DFT results

Ag3Co3Sn2 in R-3m by DFT-PBE -> magnetic moment 0.41 μB per atom
NbWSe<sub>2</sub>Te<sub>2</sub> in No. 156, -1% biaxial strain in the (0001) plane by PBE+D3(BJ) -> strain normal to the (0001) plane 0.463 %
marcasite ferrous disulfide in No. 58, -1.5% biaxial strain in the (001) plane by GW (G0W0@PBEsol) (remark: doubtful: the step to a band edge, which was taken from another method's bands, may not hold here) -> calculated smallest direct gap 1.111 eV
ordered W<sub>0.75</sub>Mo<sub>0.25</sub>Se<sub>1.5</sub>Te<sub>0.5</sub> in No. 6 by SevenNet-l3i5+D3(BJ) (machine-learned potential) -> volume 21.2 Å³ per atom
molybdenum mononitride in No. 216 by DFT-PBE -> density of states within about 0.2 eV of the Fermi level 1.015 states/eV per atom, mean Fermi velocity 3.960 10⁵ m/s
CsNa<sub>2</sub>CuTe<sub>2</sub> in No. 99 by PET-MAD-S 1.6+D3(BJ) (machine-learned potential) -> lowest optical phonon at the zone centre (negative if imaginary) -53.19 cm⁻¹
SrHg2As2 in P-3m1 by SCAN (remark: doubtful: it includes the strain energy of another functional's geometry) -> formation energy -0.51 eV per atom
ordered BaZr<sub>0.5</sub>Ti<sub>0.5</sub>O<sub>3</sub> in No. 123, -0.75% biaxial strain in the (001) plane by DFT-PBE -> strain normal to the (001) plane 0.481 %
Zr<sub>2</sub>Au<sub>2</sub>In in No. 127, on the lattice of Zr2Ni2In by DFT-PBEsol -> density of states within about 0.2 eV of the Fermi level 0.527 states/eV per atom
ordered Sn<sub>0.5</sub>Ge<sub>0.5</sub>Se<sub>0.5</sub>Te<sub>0.5</sub> in No. 31, -0.75% uniaxial strain along [100] by HSE06@PBE -> calculated smallest direct gap 0.904 eV
pre-perovskite lead(II) titanate in No. 87 by hybrid DFT (HSE06) -> calculated smallest direct gap 3.521 eV
MgPbHfTiO6 in F-43m by AM05 -> lowest optical phonon at the zone centre (negative if imaginary) -254.2 cm⁻¹
Ga4TeSe3 in P3m1, +1.6% biaxial strain in the (0001) plane by PET-OMat-S+D3(BJ) (machine-learned potential) -> energy relative to the unstrained cell 3.952 meV/atom, mean in-plane stress, positive in tension 1.505 GPa
ordered TlGaSe<sub>0.5</sub>Te<sub>1.5</sub> in No. 42, -0.75% uniaxial strain along [100] by DFT (LDA) -> volume 27.9 Å³ per atom
TaTiCrC in No. 164 by PET-OMat-S (machine-learned potential) -> volume 13.5 Å³ per atom
GeSi5C6 in P31m by PBE0@PBE -> calculated smallest direct gap 3.864 eV